the CHCOH adsorbate on Ir(100) was studied in rev-vdW-DF2, where its d_min(C–Ir), adsorbate C to surface Ir equals 2.10 angstrom, its d_C–H of the adsorbed species equals 1.10 angstrom, its d(C–C) in the adsorbate equals 1.45 angstrom, its d_C–O of the adsorbed species equals 1.35 angstrom and its d_O–H of the adsorbed species equals 0.98 angstrom.